compound & symmetry & method & remark & result & measured \\
\hline
GdNi & Cmcm, orthorhombic & r²SCAN & - & formation enthalpy -0.32 eV/atom & formation enthalpy = -60 kJ/mol (298 K, high temperature calorimetry) \\
OV⁰ in strained 3C-SiC (3 side C atoms, ε = (−0.5, −0.5, +0.5)%) & - & r²SCAN with broken-symmetry determinants & - & E(S=0) − E(S=1) 0.18 eV & - \\
SrAl$_{2}$S$_{4}$ (strontium thioaluminate) & I$\bar{4}$2d, tetragonal & r²SCAN & - & mass density 2.70 g/cc; energy relative to competing phases 93 meV atom⁻¹; atomisation energy per atom 4.58 eV/atom & - \\
Mn$_{7}$Al$_{10}$Pb$_{2}$ & P4/nmm, tetragonal & r²SCAN & the magnetic order is undecided & net spin moment 0.00 μB per atom & - \\